Simulation summary

Q: What does PET-OMAD-S (machine-learned potential) give for B3Cr5 (I4/mcm) (-3.6% [001] uniaxial strain)?
A: The ΔE vs. the undeformed cell is 15.58 meV atom⁻¹ and the longitudinal stress in uniaxial tension (+) or compression (−) is -16.41 GPa.